Calculated properties

Task: estimate the r²SCAN result for an O atom (bonded to 3 In and 1 Zn; 3.32 Å from the defect) at interstitial H (charge -1; as H on metal; nearest metals In at 1.7 Å, Zn at 2.7 Å, In at 2.7 Å, Zn at 3.9 Å and Ga at 3.9 Å) in a-InGaZnO4 (low density, 5.53 g/cc) (remark: not checked against measurements; a learned potential made the glass; usually not the lowest form at this charge; includes a lasting rearrangement of the glass; without the cell's charged background, about 0.2 eV higher per unit of positive charge; with the core hole its sign may differ).
Answer: initial-state O 1s core-level binding energy shift relative to the O average in the defect-free film 0.21 eV and change in the atom's initial-state O 1s binding energy on introducing the defect -0.21 eV

Q: What does ωB97M-V//ωB97X-D3(BJ) give for the gas-phase ion-pair formation e⁻ + BH2(NHtBu) → BH2⁻ + NHtBu⁺ (rearranged) + e⁻ (remark: not checked against measurements; a ground state's spin is unsure)?
A: The thermochemical threshold at 0 K is 10.54 eV.